Calculated properties

[r2SCAN meta-GGA] HoPtIn (P-62m): ⟨V_Bader⟩(Ho) = 16.1 Å^3, ⟨V_Bader⟩(Pt) = 27.0 Å^3, ⟨V_Bader⟩(In) = 20.8 Å^3
[r²SCAN+rVV10] KHgCdCl5 (C2/c, No. 15): ⟨V_Bader⟩(K) = 22.1 Å^3, ⟨V_Bader⟩(Hg) = 24.9 Å^3, ⟨V_Bader⟩(Cd) = 16.1 Å^3, ⟨V_Bader⟩(Cl) = 32.1 Å^3
[r2SCAN meta-GGA] PtSe (P42/mmc, No. 131): ⟨V_Bader⟩(Pt) = 23.1 Å^3, ⟨V_Bader⟩(Se) = 20.2 Å^3
[r²SCAN+rVV10] SbI5Cl6 (P-1, No. 2): ⟨V_Bader⟩(Sb) = 12.4 Å^3, ⟨V_Bader⟩(I) = 42.3 Å^3, ⟨V_Bader⟩(Cl) = 31.7 Å^3
[r2SCAN meta-GGA] SrPdCd2 (Cmcm, No. 63): ⟨V_Bader⟩(Sr) = 19.9 Å^3, ⟨V_Bader⟩(Pd) = 24.5 Å^3, ⟨V_Bader⟩(Cd) = 26.0 Å^3
[r2SCAN meta-GGA] Sr2LuRhO6 (P21/c, No. 14): ⟨V_Bader⟩(Sr) = 16.3 Å^3, ⟨V_Bader⟩(Lu) = 11.1 Å^3, ⟨V_Bader⟩(Rh) = 10.0 Å^3, ⟨V_Bader⟩(O) = 13.2 Å^3
[r²SCAN+rVV10] Ca3SbAs (Pmmn, No. 59): ⟨V_Bader⟩(Ca) = 15.8 Å^3, ⟨V_Bader⟩(Sb) = 56.8 Å^3, ⟨V_Bader⟩(As) = 43.9 Å^3
[r2SCAN meta-GGA] Ta4Nb5Pd2 (P-1): ⟨V_Bader⟩(Ta) = 17.3 Å^3, ⟨V_Bader⟩(Nb) = 16.6 Å^3, ⟨V_Bader⟩(Pd) = 19.2 Å^3